First-principles data

Task: estimate the r2SCAN result for PbMgS₂ in R3̄m.
Answer: formation energy -1.13 eV per atom